formula  symmetry  system  functional  remark  result
LiH3N3C3O3Cl  R3m, #160  -  HISS  -  calculated band gap 7.15 eV
ordered Ti0.5Zr0.5B2  P6/mmm, #191  -  mBEEF  -  ΔE_f -1.02 eV/atom
ordered Hf0.5Zr1.5Zn  P4mm, #99  at the lattice parameters of HfZr3Cu2  DFT (PBEsol)  without LO-TO splitting  top zone-centre optical mode 205 1/cm
Ga1 Sc2 Zn1  Fm-3m, #225  -  MACE-MPA-0 (machine-learned potential)  -  lowest optical-branch frequency at the BZ center (negative for an imaginary mode) 107.4 1/cm